Simulation summary

Co$_3$Ga$_4$ (space group R$\bar{3}$m, No. 166), (0001) surface, film thickness 6.4 Å by r2SCAN+rVV10 => computed E$_{gap}$ 0.00 eV
Ag$_7$Al (space group I4/mmm, No. 139), (100) surface, film thickness 10.1 Å by r²SCAN => average nearest-neighbor distance 2.800 Å, slab thickness between the outermost nuclei 8.220 Å, shortest interatomic distance 2.746 Å
In$_4$GaP$_4$As (space group Imm2, No. 44), (010) surface, film thickness 8.2 Å by GGA-PBEsol => average nearest-neighbor distance 2.483 Å, slab thickness between the outermost nuclei 6.876 Å, shortest interatomic distance 2.335 Å
MnCdAl$_4$O$_8$ (space group F$\bar{4}$3m, No. 216) by HSE => polycrystalline shear modulus in the Voigt-Reuss-Hill approximation 79.32 GPa, Hill-averaged Young's modulus 210.1 GPa, largest atomic spin magnetic moment 4.530 μB, CdAl$_2$O$_4$–MnAl$_2$O$_4$ mixing energy (Fd$\bar{3}$m endmembers as reference) 5.605 meV atom⁻¹, Hill-averaged Poisson ratio 0.324, longitudinal sound speed in the polycrystalline material 8.060 km s⁻¹
CoPt2Ni3 (space group P3m1), (11-20) surface, 3.9 Å film by HSE => workfunction 4.64 eV
PtNi6 (space group R-3) by PET-OMat-S (machine-learned potential) => bulk modulus B 207 GPa
NbRuN (space group P4/nmm, No. 129) by r2SCAN+SOC => average DOS within approximately ±0.4 eV of the Fermi level 0.611 states/eV per atom
PtAg (space group R-3m), (10-11) surface, 4.8 Å film by HSE => computed E$_{gap}$ 0.00 eV
Ga$_3$Al$_2$N$_4$P (space group Cm, No. 8), point defect P$_\text{Ga}^{×}$ (site 3 of 3), 30-atom supercell, referenced to the pure elements by AM05 (remark: doubtful: it includes the strain energy of another functional's geometry) => ΔE$_f$ 2.46 eV
hexagonal perovskite barium nickelate, (11$\bar{2}$0) surface, film thickness 5.6 Å by HSE => CBM depth below vacuum 2.67 eV
TlPbBr$_3$ (space group Cmcm, No. 63) by PET-OMat-S (machine-learned potential) (remark: without LO-TO splitting) => maximum zone-center phonon frequency (no LO-TO splitting) 130 cm-1
FeRh$_2$Al$_8$, (001) slab, ~11 Å thick, indexed on the ordered crystal's axes, outermost Al replaced by In by PBEsol+DMFT => maximum dynamically screened moment of a d shell in the paramagnetic state 0.505 μB, max. d-shell μ$_{inst}$ 1.769 μB, quasiparticle mass enhancement factor m*/m$_b$ 1.363
WC-type ZrSe (space group P$\bar{6}$m2, No. 187), point defect Se$_\text{Zr}^{×}$, 54 atoms per supercell by GGA-PBEsol => average DOS within approximately ±0.4 eV of the Fermi level 0.281 states/eV per atom
Au$_3$TaSe$_3$S (space group R3m, No. 160) by rSCAN (remark: doubtful: it includes the strain energy of another functional's geometry) => Au$_3$TaSe$_4$–Au$_3$TaS$_4$ mixing energy (P$\bar{4}$3m endmembers as reference) -3.607 meV atom⁻¹
thortveitite-type manganese pyroarsenate, (110) surface, film thickness 10.4 Å by DFT-LDA (remark: not the ground state) => largest atomic spin magnetic moment 4.750 μB
CdTaCu$_4$ (space group F$\bar{4}$3m, No. 216) by r²SCAN => computed E$_{gap}$ 0.00 eV